First-principles data

Formula, System, Theory, Remark, Result
gas-phase dissociative electron attachment e⁻ + MgCp(NCO) → MgCp + NCO⁻, -, ωB97M-V//ωB97X-D3(BJ), not checked against measurements, thermodynamic energy threshold E_thr at 0 K 1.44 eV
N-for-O substitution in amorphous Ga-Zn oxide with 2 Ga to every 1 Zn, "for E_F at the conduction band minimum and ½N2 and ½O2 reservoirs, at the oxygen site formerly bound to gallium at 1.85 and 2.03 Å and zinc at 2.12 and 2.15 Å", r²SCAN, "a learned potential made the glass; not checked against measurements, and a related check on crystals missed; one site in one model; includes a lasting rearrangement of the glass", energy required to form the defect in charge state +1 5.48 eV
underdense amorphous InGaZnO4 of density 5.53 g/cm³, "Zn atom (bonded to 4 O; 2.96 Å from the defect) at interstitial H (charge +1; as a hydroxyl; nearest metals In at 2.6 Å, In at 2.7 Å, Zn at 2.8 Å, Zn at 3.0 Å and In at 3.1 Å)", LAK on r2SCAN geometries, such values missed their lab check; a learned potential made the glass, ⁶⁷Zn C_Q -24.3 MHz
AlHBr* → AlH* + Br* on the Al-terminated Al3Ti(110) surface, -, optB88-vdW//rev-vdW-DF2, the same calculation in rev-vdW-DF2 missed its lab check; the top lies below the separated reactants or products, activation energy (E_a) relative to the adsorbed reactant state 0.22 eV